Calculated properties

With TASK, we obtain for O vacancy with added N near the amorphous HfO2/amorphous InGa3Zn2O8 interface (at a depth of 2.0 Å in amorphous HfO2 from interface 1) (remark: one site in one model; shallow levels aren't counted; includes a wider rearrangement of the stack) a stable charge state at the a-InGa3Zn2O8 VBM of 4 e and a defect charge state with the Fermi level at the conduction band edge of amorphous InGa3Zn2O8 of -1 e. With TASK, we obtain for oxygen vacancy near the a-Al2O3/a-InGa3Zn2O8 interface (6.5 Å from interface 2 in a-InGa3Zn2O8, coordinated by 1 Ga, 2 In and 1 Zn) (remark: one site in one model; shallow levels aren't counted; a nearby site is lower; a lower state of another sort isn't counted; a lower structure may be missing) a stable charge state at the a-InGa3Zn2O8 VBM of 2 e and a defect charge state with the Fermi level at the conduction band edge of amorphous InGa3Zn2O8 of 0.00 e.